With MACE-MPA-0+D3(BJ) (machine-learned potential), we obtain for SrSnTeO6 (P312) (remark: without LO-TO splitting) a highest optical phonon frequency at Γ of 652 cm⁻¹.
With PET-OMat-S (machine-learned potential), we obtain for Cs3Rb2AuBi2 (R-3m) (remark: without LO-TO splitting) a highest optical phonon frequency at Γ of 122 cm⁻¹.
Calculations on La2ScZn (P4mm) with SevenNet-l3i5 (machine-learned potential) (remark: without LO-TO splitting) yield a highest optical phonon frequency at Γ of 182 cm⁻¹.
With PET-OMat-S (machine-learned potential), we obtain for Co4AgSe8 (F-43m) (remark: without LO-TO splitting) a highest optical phonon frequency at Γ of 253 cm⁻¹.